{"compound": "Hf2ZrS4Se2", "space_group": "P3m1", "method": "r²SCAN+D3(BJ)", "remark": "without LO-TO splitting", "highest Γ-point phonon frequency [1/cm]": 336}